First-principles data

PBEsol run on KNa2YCl6 [R3], +1.5% equibiaxial strain in (0001) finished: average volume per atom = 27.9 Å³/atom
EAM (force field) run on Ta7Co6 μ phase finished: average volume per atom = 14.6 Å³/atom
r²SCAN run on Hg3SnSe2Te2 [P4/mmm], lattice fixed to that of Pb3SnSe2Te2 finished: average nearest-neighbor distance ⟨d_NN⟩ = 3.082 Å, average distance from the Hg site to its 6 nearest neighbors = 3.191 Å
PBEsol+DMFT run on MgCuZn2O4 [I-42m], P = 4 GPa finished: maximum long-time d-shell magnetic moment in the paramagnetic phase = 0.943 μB, max. instantaneous d moment = 0.976 μB